Task: estimate the RPBE//r²SCAN+rVV10 result for the reaction Hf-O-H* + SiCl4 → Hf-O-SiCl3* + HCl (next cycle's ligand exchange; following O-H* + HfCl4 → O-HfCl3* + HCl and then O-HfCl3* + H2O → O-HfCl2(OH)* + HCl and then O-HfCl2(OH)* + H2O → O-HfCl(OH)2* + HCl and then O-HfCl(OH)2* + H2O → O-Hf(OH)3* + HCl; the grafted Hf is bonded to one O and one OH of the surface) on α-cristobalite SiO2(101) with 4.9 single silanols per nm² (1.63 nm² cell) (remark: r2SCAN+rVV10 missed its lab check on barriers).
Answer: transition-state energy relative to the separated reactants 0.82 eV and activation energy of the reverse step, largest rise from a minimum to a saddle 1.09 eV